| Formula | Theory | Remark | Electron barrier [eV] |
|---|---|---|---|
| a-Zn0.6Zr0.4O1.4 in contact with 4H-SiC | r2SCAN with hybrid band edges | a learned potential made the glass; this method failed a lab check: barrier for electrons | -0.445 |